| Formula | Space group | Functional | Electron band mass [m_e] |
|---|---|---|---|
| K3LiPu2S6 | C2/m | r2SCAN+rVV10 | 15.00 |